Relaxed structures from a DFT study of the aqueous cleavage of the Si-H bond of SiH2(SiH3)-H (a cluster model of silicon) by HF with H3O⁺; 3 further explicit waters, its parts already together

They can include metastable forms and fragments. Learned potentials proposed many of the starting structures.

The reactants' complex (1 F, 16 H, 4 O and 2 Si atoms, charge +1, singlet), relaxed in B3LYP-D4 in a continuum of water:
23
pbc="F F F"
Si 2.151 1.331 1.472
Si -0.11 1.033 2.031
H -0.982 1.481 0.915
F -2.849 0.013 -1.25
O 0.495 -2.145 -0.308
O 1.016 -0.23 -2.152
O -2.153 -1.818 0.077
O -0.841 1.36 -2.05
H 2.523 0.484 0.309
H 2.409 2.753 1.121
H 3.02 0.963 2.621
H -0.397 -0.398 2.312
H -0.445 1.829 3.241
H 0.016 0.659 -2.075
H 0.877 -0.937 -1.467
H 1.017 -2.038 0.505
H -2.304 -1.635 1.019
H -2.533 -0.813 -0.632
H 1.858 0.197 -1.926
H -1.17 -1.953 -0.024
H 0.707 -3.037 -0.63
H -0.653 2.05 -1.387
H -1.652 0.853 -1.725

The products' complex (1 F, 16 H, 4 O and 2 Si atoms, charge +1, singlet), relaxed in B3LYP-D4 in a continuum of water:
23
pbc="F F F"
Si -1.668 -0.837 -0.772
Si -2.048 1.206 0.332
H -1.233 -1.793 2.485
F -3.272 0.923 1.408
O 2.274 -1.691 -1.685
O 1.454 -0.118 2.093
O 2.075 0.482 -0.325
O 0.094 1.839 -1.332
H -0.399 -1.459 -0.318
H -2.786 -1.773 -0.483
H -1.594 -0.621 -2.24
H -2.582 2.276 -0.54
H -0.938 1.691 1.177
H 1.352 0.674 2.646
H -1.44 -1.133 2.805
H 3.082 -2.193 -1.488
H 1.543 -2.29 -1.461
H 1.803 0.25 0.637
H 0.599 -0.577 2.156
H 1.325 1.024 -0.742
H 2.162 -0.393 -0.852
H 0.227 2.794 -1.214
H -0.028 1.719 -2.288
